DFT results

the AlAsO4 (100) surface (space group Cmmm, no. 65) (d_slab = 6.0 Å) was studied in r2SCAN+rVV10, where its calculated bandgap energy equals 0.28 eV.
Within DD-r2SCANH, a gold-for-mercury substitution in HgTlAsS3 (space group Cmce, no. 64) (sublattice concentration 1/4) (remark: doubtful) is found to have a net μ_spin per cell of 0.500 μB and a maximum atom-resolved spin moment of 0.156 μB.
Within PBEsol, MnBaN3 (space group Cmcm, no. 63) (remark: without LO-TO splitting) is found to have a highest optical phonon frequency at Γ of 1365 1/cm.
Within LDA, a germanium-for-sulfur substitution (site 3 of 6) in HP2-SiS2 (sublattice concentration 1/24) is found to have a calculated widest band gap in the vicinity of the Fermi level of 1.750 eV and a calculated HOMO-LUMO energy gap ΔEHL of 1.750 eV.
Within MS-B86bl, a neutral vacancy on the tin sublattice in ZnSnGe2O6 (space group R3, no. 146) (40-atom supercell, referenced to the pure elements) (remark: doubtful: it includes the strain energy of another functional's geometry) is found to have a formation energy E_f of -3.11 eV.
Within HSEsol, cinnabar HgTe is found to have a calculated widest band gap in the vicinity of the Fermi level of 0.752 eV and a calculated HOMO-LUMO energy gap ΔEHL of 0.752 eV. Experiment gives HgTe (phase not stated) a band gap of 0.0 eV (zero-gap material).
A neutral vacancy on the silver sublattice in Ag2PtRhBa8 (space group P2/m, no. 10) (24 atoms/cell) was studied in vdW-DF-C09, where its average DOS within approximately ±0.4 eV of the Fermi level equals 0.565 states/eV per atom.
Within LAK, an arsenic-for-oxygen substitution (6-fold site) in Nb2SrBa3O9 (space group P-3m1, no. 164) (sublattice concentration 1/18) (remark: doubtful) is found to have a net μ_spin per cell of 0.374 μB and a maximum atom-resolved spin moment of 0.133 μB.
Within PBEsol, a slab model of the (10-10) surface of PdCrP (approximately 11 Å thick) is found to have an E_vac − EF of 4.36 eV.
Within SOGGA, N substituting for C in Mo2PtC (space group P-3m1) (1 in 9) (remark: doubtful: it includes the strain energy of another functional's geometry) is found to have a substitution energy of -0.62 eV.
the Cu5Ge (100) surface (space group C2/m, no. 12) (d_slab = 7.6 Å) was studied in PBEsol, where its E_vac − EF equals 4.29 eV.
Y2GeCl2 (space group R-3m, no. 166) was studied in r2SCAN+D3(BJ), where its hole effective mass mh* harmonically averaged over directions equals 0.544 m0.